Calculated properties

According to harmonic transition-state theory on RPBE//rev-vdW-DF2, *HfBr2 → *HfBr + *Br on the Hf/N-terminated HfN(100) facet has a log10 of the forward rate constant in s⁻¹ (200 °C) of 1.1, a log10 of the forward rate constant in s⁻¹ (300 °C) of 3.1, a log10 of the forward rate constant in s⁻¹ (400 °C) of 4.5 and a log10 of the backward rate constant in s⁻¹ (300 °C, per site at unit coverages) of 8.4.
At the r2SCAN on HSE06 geometries level, Tc on Ga's site in beta-Ga2O3 (charge +1, spin 3/2, on the Ga site with 6 O at a mean 2.00 Å, about Cs symmetry, nucleus: Ga with 4 O at 1.82 to 1.86 Å, 3.38 Å from the atom with the most spin, mean of 2 alike, the lower in isotropic coupling's size of 2 such) shows a quadrupole coupling eQVzz/h of ⁶⁹Ga of -20.2 MHz and a net spin on the atom (in its Voronoi cell) of 0.005 electrons.